Calculated properties

Hf4C3N (Pm-3m) / r2SCAN+rVV10 (remark: doubtful: it includes the strain energy of another functional's geometry) / formation energy: -1.47 eV/atom
PbSnS2 (Amm2), (010) surface, 6.2 Å film / DFT-PBEsol / ionization potential: 4.76 eV
NiHf, film, in (001) orientation,, about 10 Å thick, with Zr for the outermost Hf / PBE+SOC / work function: 3.38 eV
ZrPd4Si (P-6) / PET-OMAD-S (machine-learned potential) / volume: 15.2 Å³/atom